* gas-phase reaction TaCl4(NEtMe) → TaCl3(NEtMe) + Cl: a collision-limit estimate on ωB97M-V//PBE0-D3(BJ) (remark: not checked against measurements) log10 of an upper bound on the high-pressure rate constant in s⁻¹ at 200 °C -22.8, log10 of an upper bound on the high-pressure rate constant in s⁻¹ at 300 °C -15.9, log10 of an upper bound on the high-pressure rate constant in s⁻¹ at 400 °C -11.1
* amorphous InGaZnO4 (cooled at 3 K/ps), Ga atom (bonded to 5 O; 3.96 Å from the defect) at an O vacancy holding one H (charge -1; as H on metal; the missing O was bonded to 1 In, 1 Ga and 2 Zn; nearest metals Ga at 1.7 Å, Zn at 1.9 Å, In at 2.4 Å, Zn at 2.5 Å and Ga at 3.5 Å): r2SCAN meta-GGA (remark: not checked against measurements; a learned potential made the glass; it may ionize in a larger cell; metals trap two of the electrons, and in HSE06 such forms are almost never as stable as charge +1; without the cell's charged background, about 0.2 eV higher per unit of positive charge; with the core hole its sign may differ) initial-state Ga 1s core-level binding energy shift relative to the Ga average in the defect-free film -0.62 eV, Ga 1s BE shift (initial state only, same atom, defective minus pristine) -0.02 eV
* zinc impurity at the (11-21)[1-100] symmetric tilt boundary in hexagonal close-packed ruthenium, substituting for Ru 0.7 Å from the boundary plane, one solute atom per 0.84 nm²: r2SCAN meta-GGA (remark: this method missed its lab check) energy of the segregated solute minus that of the solute on a substitutional site in bulk Ru -0.61 eV
* polar Pca2₁ HfO2 containing Pb on 3.12% of cation sites together with compensating O-site vacancies on 1.56% of O sites, stress-free, one quasi-random Hf31PbO63 cell: r2SCAN+rVV10 (remark: not checked against measurements) average high-frequency dielectric constant ε_∞ 4.80
* TiO2:Sn (rutile, 1 Sn_Ti in 8 f.u.), (110) film clamped to the lattice of MoO2, space group Cm, the ideal rutile cell's axes a ≤ b: r2SCAN+rVV10 (remark: not checked against measurements) a-axis length 4.769 Å, lattice parameter b 4.769 Å, length of lattice vector c 2.781 Å, cell volume per formula unit 31.60 Å³, maximum deviation from 90° of the angles between lattice vectors 2.1 °
* amorphous Si2N2O (1.7 NH2/nm², 3.4 OH/nm², 3.4 NH/nm²), reaction O-H* + PH2(tBu) → O-PH(tBu)* + H2 (PH2(tBu) = (tert-butyl)phosphine), 1.18 nm² cell, gas at 10 Pa: transition-state theory on ωB97M-V//r2SCAN+rVV10 (remark: r2SCAN+rVV10 missed its lab check on sticking probabilities; its edge-sharing tetrahedra may be unusually reactive; one patch of a glass that a learned potential made; the slab has a lower form; with estimated vibrations) log10 of the site-normalised net rate (s⁻¹) at 150 °C, parallel reactions not considered -26.1, log10 of the site-normalised net rate (s⁻¹) at 250 °C, parallel reactions not considered -21.2, log10 of the site-normalised net rate (s⁻¹) at 350 °C, parallel reactions not considered -17.9, log10 of the site-normalised net rate (s⁻¹) at 450 °C, parallel reactions not considered -15.4
* amorphous SiO2 with 4.1 OH per nm², Ru atom (in a molecule with no bond to the surface; bonded to 10 C) of intact adsorbed (benzene)(1,3-cyclohexadiene)ruthenium, coverage 0.69 per nm²: HSE06 ΔSCF on r2SCAN+rVV10 geometries (remark: not checked against measurements; one small patch, and a learned potential made the glass; the surface is metastable, as it has a lower form; less sure for a transition metal in a compound) core-level Ru 3d5/2 binding-energy shift (relative to Ru bonded to 10 C in gaseous Ru(C6H6)(chd)) 0.19 eV
* NH2/NH-terminated amorphous Si3N4 (4.3 NH2/nm², 4.3 NH/nm²), reaction N-H* + RuCp2 → N-Ru(C5H5)* + CpH (RuCp2 = bis(cyclopentadienyl)ruthenium), 1.16 nm² cell: rev-vdW-DF2//r2SCAN+rVV10 (remark: r2SCAN+rVV10 missed its lab check on barriers; its edge-sharing tetrahedra may be unusually reactive; one patch of a glass that a learned potential made; the slab has a lower form) energy barrier with respect to the adsorbed state 2.42 eV, transition-state level, with the zero of energy at the separated reactants 1.72 eV
* gas-phase dissociative electron attachment e⁻ + AlH(NMe2)2 → AlH(NMe2)⁻ + NMe2: r2SCAN-D4//ωB97X-D3(BJ) (remark: not checked against measurements) thermochemical onset at 0 K 2.67 eV
* reaction AlH(N(CH3)3)* → AlH* + N(CH3)3* on Al-terminated γ-TiAl(110): rev-vdW-DF2 (remark: this method missed its lab check) reaction barrier measured from the adsorbed reactant 0.37 eV
* gas-phase reaction e + Mg(SiH3)2 → SiH3⁺ + Mg(SiH3) + 2e: ωB97M-V//ωB97X-D3(BJ) (remark: not checked against measurements) thermochemical onset at 0 K 10.53 eV
* monoclinic HfO2 (P21/c), interstitial Li, charge +1: HSE06 hybrid DFT minimum lithium–oxygen separation r_min 1.80 Å, distance between Li and its 2nd closest neighboring O atom 1.86 Å, interatomic distance r(Li–O) to the 3rd closest O atom 2.06 Å, Li–O distance (4th to 5th nearest O atoms) 2.13 Å, minimum lithium–hafnium separation r_min 2.41 Å, distance between Li and its 2nd closest neighboring Hf atom 2.57 Å
* NH3 adsorbed on bare α-Al2O3(1-102), coverage 0.82 per nm², intact: RPBE-D3//r2SCAN+rVV10 binding energy to the surface (negative if bound) -1.56 eV
* copper, diffusion of the Pt_Cu-V_Cu complex, path: the lowest for long-range travel: r2SCAN meta-GGA (remark: the same calculation in PBEsol missed its lab check) lowest principal value of the migration dipole tensor, P_saddle − ⟨P_ground⟩ with the ground state averaged over its orientations (positive when it dilates the lattice) -3.1 eV, middle eigenvalue of ΔP = P_saddle − ⟨P_ground state⟩, with ⟨ ⟩ the average over orientations (positive for lattice expansion) -0.1 eV, maximum eigenvalue of the elastic dipole difference P_saddle − ⟨P_gs⟩, with ⟨ ⟩ the average over orientations (positive = expansive) 5.8 eV
* interstitial N2 in amorphous In-Zn-O (In:Zn = 1:2), charge 0, as an N2 molecule, with N bonded to In at 2.40 Å, and N bonded to Zn at 2.35 Å: r2SCAN meta-GGA (remark: a learned potential made the glass) bond length d(N-N) 1.096 Å, harmonic frequency of the defect's highest localized mode with the host clamped 2354 cm-1, average partial charge of that nitrogen from Bader analysis -0.06 e
* molybdenum (Im-3m, No. 229), Br–vacancy complex, vacancies in equilibrium, under 1 bar of Br2, if no compound forms: r2SCAN meta-GGA (remark: not checked against measurements) log10 of the bromine solubility (atoms per host atom) at 100 °C -51.3, log10 of the bromine solubility (atoms per host atom) at 400 °C -30.1, log10 of the bromine solubility (atoms per host atom) at 800 °C -20.2
* cyclic CH(SiCl2)CHCHCHCH adsorbed on the Si-terminated HfSi(210) surface (lattice parameters b < c < a): RPBE//rev-vdW-DF2 (remark: the same calculation in rev-vdW-DF2 missed its lab check) formation energy w.r.t. HCl(g) + SiH4(g) + CH4(g) + H2(g) 4.50 eV
* Si(100)-(2×1):H with one H per dimer atom, (tert-butyl)phosphine adsorbed, 1.18 nm² cell: transition-state theory on optB88-vdW//r2SCAN+rVV10 (remark: not checked against measurements) log10(k_des/s⁻¹) for molecular desorption at 150 °C 12.2, log10(k_des/s⁻¹) for molecular desorption at 250 °C 13.0
* 4H-SiC(0001):H (one Si–H bond per topmost Si), reaction Si-H* + Ru(EtCp)2 → Si-Ru(EtCp)* + EtCpH (Ru(EtCp)2 = bis(ethylcyclopentadienyl)ruthenium), 0.98 nm² cell: HSE06-D3(BJ)//r2SCAN+rVV10 (remark: r2SCAN+rVV10 missed its lab check on barriers; a lower path may exist; crowded by its periodic images; on the hexagonally stacked one of this polytype's two terraces; the saddle covers only part of the step; the saddle may be that of another motion) energy barrier with respect to the adsorbed state 3.53 eV
* the gas-phase reaction Ge(NH2)2(NMe2)2 → Ge(NH2)2(NMe2) + NMe2: a collision-limit estimate on ωB97M-V//PBE0-D3(BJ) (remark: not checked against measurements) log10 of an upper bound on the high-pressure rate constant in s⁻¹ at 200 °C -13.1, log10 of an upper bound on the high-pressure rate constant in s⁻¹ at 300 °C -7.3, log10 of an upper bound on the high-pressure rate constant in s⁻¹ at 400 °C -3.2
* the reaction CH3CH2CH2CH2* → CH3CH2CHCH2* + H* on Ir(111): rev-vdW-DF2 (remark: not checked against measurements) energy change of the surface reaction, each species adsorbed on its own -0.25 eV
* D019 Ir3Mo: LAK (remark: not checked against measurements) Fermi surface area (both spin channels included) 32.8 Å⁻², mean Fermi velocity v_F 5.79 ×10⁵ m/s, Fermi-level DOS per atom 0.555 states/(eV atom)
* carbon (Fd-3m, No. 227), F on a lattice site, net spin 1 μB at charge 0 and 2 μB at charge -1: HISS (remark: may be a broken-symmetry spin state; such values missed their lab check) photoluminescence linewidth at 0 K for recombination of a conduction-band electron with the defect in charge state 0 0.17 eV, emission FWHM at 0 K for hole capture in charge state -1 0.19 eV
* fluorinated monoclinic HfO2(-111), with 18.3 F per nm², reaction Hf(HCOO)3* + F* + HCOOH(g) → Hf(HCOO)4* + HF(g) at a top Hf atom (originally bonded to already come out onto the surface, 6.3 Å from its site, and has 6 F), in a rebuilt form of the surface, 1.31 nm² cell: rev-vdW-DF2//r2SCAN+rVV10 (remark: not checked against measurements; the surface has many rebuilt forms, and lower ones may exist; the surface is metastable, as it has a lower form) reaction energy of the ligand uptake step -0.21 eV